DFT results

monoclinic PbSbO2I (P21/m, No. 11)
functional: DFT-PBEsol
remark: without LO-TO splitting
highest optical phonon frequency at Γ: 540 cm^-1

orthorhombic PdK2S2 (Cmc21, No. 36)
functional: DFT-PBEsol
remark: without LO-TO splitting
highest optical phonon frequency at Γ: 327 cm^-1

VMo3Ga2C2 (P3m1)
functional: PET-MAD-S 1.6 (machine-learned potential)
remark: without LO-TO splitting
highest optical phonon frequency at Γ: 624 cm^-1

orthorhombic AlIn3ScN5 (Imm2, No. 44)
functional: DFT-PBEsol
remark: without LO-TO splitting
highest optical phonon frequency at Γ: 655 cm^-1

ZnSnSbBi (R3m)
functional: DFT-PBEsol
remark: without LO-TO splitting
highest optical phonon frequency at Γ: 183 cm^-1

tetragonal AlPd3 (I4/mcm, No. 140)
functional: DFT-PBEsol
remark: without LO-TO splitting
highest optical phonon frequency at Γ: 318 cm^-1

tetragonal Al3AgFe2 (P4/mmm, No. 123)
functional: MACE-MPA-0 (machine-learned potential)
remark: without LO-TO splitting
highest optical phonon frequency at Γ: 308 cm^-1

LaPtGeSi (P21/m)
functional: PET-OMat-S (machine-learned potential)
remark: without LO-TO splitting
highest optical phonon frequency at Γ: 326 cm^-1